Ge (Fd-3m) doped with 1.85 at.% substitutional Te (8.1×10²⁰ cm⁻³), periodic array of neutral dopants, at the undoped r2SCAN lattice, no spin-orbit coupling, conduction band edge taken at L by DFT-r2SCAN (remark: not checked against measurements; the sampled k-points may miss some valleys) → EF − EC (undoped host with the same number of electrons in jellium) 0.553 eV
the aqueous equilibrium [Fe(OH)3(H2O)]⁻ ⇌ [Fe(OH)4]²⁻ + H⁺ by r2SCAN-D4/SMD//B3LYP-D4 with no outer waters and a literature proton hydration energy (remark: the same calculation in ωB97M-V/SMD missed its lab check; the method's mean absolute error on like measurements is 4.0 log units) → ionisation constant pKa at 25 °C 17.6
α-cristobalite SiO2(101) with 4.9 single silanols per nm², reaction O-H* + Si(nPr)(OMe)3 → O-Si(OMe)3* + C3H8 (first ligand exchange), 1.63 nm² cell by ωB97M-V//r2SCAN+rVV10 with a CCSD(T) cluster correction (remark: not checked against measurements) → ΔE_ads before reaction (negative if bound) -1.17 eV, reaction energy after desorption of the gaseous product, relative to the separated reactants -2.01 eV, energy of reaction from isolated reactants to adsorbed products, before any product desorbs -2.16 eV, E_des of the gaseous product 0.15 eV
Si dangling bond with three C back bonds near the interface of SiO2 on 4H-SiC{0001} polar faces, 0.8 Å into the 4H-SiC from interface 1, the Si face, (0001), of 4H-SiC against SiO2 by DFT-HSE06 (remark: one site in one model; this method failed its lab check) → vertical (0 → -1) level relative to the valence band maximum of 4H-SiC 3.55 eV, lattice relaxation energy following the vertical 0 → -1 transition 0.49 eV, vertical (-1 → 0) level relative to the valence band maximum of 4H-SiC 2.28 eV, lattice relaxation energy following the vertical -1 → 0 transition 0.78 eV, mass-weighted structural difference between the equilibrium geometries in charge states 0 and -1 1.9 amu^½ Å